{"compound": "tetragonal MgNiN(110)", "space_group": "P4/mmm, no. 123", "system": "13.2 Å thin film", "method": "HSE06", "remark": "doubtful", "maximum site-projected spin moment [μB]": 0.870}
{"compound": "monoclinic BaCuNiF6", "space_group": "C2, no. 5", "method": "HSE06", "maximum site-projected spin moment [μB]": 1.785, "median energy of optical excitations [eV]": 14.95}
{"compound": "monoclinic PtV2Se6", "space_group": "C2/m, no. 12", "method": "HISS", "maximum site-projected spin moment [μB]": 1.762}
{"compound": "BaNiO2", "system": "slab cut parallel to the (100) plane, thickness of about 14 Å, with substitution of the outermost O by S", "method": "vdW-DF-cx", "maximum site-projected spin moment [μB]": 0.007}
{"compound": "trigonal Rb2PuCl6(10-10)", "space_group": "P-3m1, no. 164", "system": "6.3 Å thin film", "method": "HLE16", "maximum site-projected spin moment [μB]": 5.029}
{"compound": "MnPd6Ni", "space_group": "P4/mmm", "method": "r²SCAN", "maximum site-projected spin moment [μB]": 4.259}
{"compound": "Mg4Zn11FeSe8Te8", "space_group": "P3m1", "method": "GGA-PBEsol", "maximum site-projected spin moment [μB]": 3.138}
{"compound": "triclinic MnSb2S4", "space_group": "P-1, no. 2", "method": "LDA", "remark": "not the ground state", "maximum site-projected spin moment [μB]": 4.084}